First-principles data

Q: What does DFT-r2SCAN give for AuSnSb [Pmn2₁, No. 31]?
A: The electron-phonon coupling constant λ is 0.407 and the electron mean free path at 300 K is 9.408 nm.

Task: estimate the DFT-PBEsol result for Ta₃V [P2/m, No. 10].
Answer: electron-phonon coupling constant λ 1.144 and electron mean free path at 300 K 2.286 nm

Task: estimate the DFT-PBEsol result for V2NbSb [Ama2] (remark: doubtful).
Answer: electron-phonon coupling constant λ 0.330 and electron mean free path at 300 K 3.887 nm

Task: estimate the DFT-r2SCAN result for CuGeTe [Pmn2₁, No. 31] (cell parameters taken from PdGeTe).
Answer: electron-phonon coupling constant λ 0.642 and electron mean free path at 300 K 4.843 nm

Q: What does DFT-PBEsol give for Y2Sc6O [Fm-3m] (remark: doubtful)?
A: The electron-phonon coupling constant λ is 0.798 and the electron mean free path at 300 K is 1.451 nm.

Q: What does DFT-r2SCAN give for NbRu3Al2 [Cmmm]?
A: The electron-phonon coupling constant λ is 0.166 and the electron mean free path at 300 K is 19.86 nm.

Task: estimate the DFT-r2SCAN result for RuNi₂Cu [P6̄m2, No. 187] (-2.25% axial strain in the [11̄00] direction).
Answer: electron-phonon coupling constant λ 0.304 and electron mean free path at 300 K 7.493 nm

Task: estimate the DFT-r2SCAN result for NbTi₂MoB₄ [Amm2, No. 38] (cell parameters taken from NbW₂MoB₄).
Answer: electron-phonon coupling constant λ 0.253 and electron mean free path at 300 K 11.13 nm

Q: What does DFT-PBEsol give for CaAu₅ [F4̄3m, No. 216] (cell parameters taken from SrAu₅)?
A: The electron-phonon coupling constant λ is 0.537 and the electron mean free path at 300 K is 6.298 nm.

Task: estimate the DFT-PBEsol result for IrPdMg₂ [Fm3̄m, No. 225].
Answer: electron-phonon coupling constant λ 0.122 and electron mean free path at 300 K 32.31 nm

Q: What does DFT-PBEsol give for Au₅Cu [Pmmm, No. 47]?
A: The electron-phonon coupling constant λ is 0.179 and the electron mean free path at 300 K is 32.19 nm.

Task: estimate the DFT-r2SCAN result for LaAl3 [Pmmn].
Answer: electron-phonon coupling constant λ 0.366 and electron mean free path at 300 K 8.881 nm

Task: estimate the DFT-r2SCAN result for MgZrCu₄ [F4̄3m, No. 216].
Answer: electron-phonon coupling constant λ 0.181 and electron mean free path at 300 K 10.88 nm

Task: estimate the DFT-PBEsol result for Pt₇Cu [Fm3̄m, No. 225].
Answer: electron-phonon coupling constant λ 0.400 and electron mean free path at 300 K 7.150 nm

Q: What does DFT-r2SCAN give for Y₂PtAu [Amm2, No. 38] (cell parameters taken from Y₂PtCu)?
A: The electron-phonon coupling constant λ is 0.289 and the electron mean free path at 300 K is 9.564 nm.

Q: What does DFT-PBEsol give for Ta₂AsP [Pmc2₁, No. 26] (cell parameters taken from Mo₂AsP)?
A: The electron-phonon coupling constant λ is 0.203 and the electron mean free path at 300 K is 10.47 nm.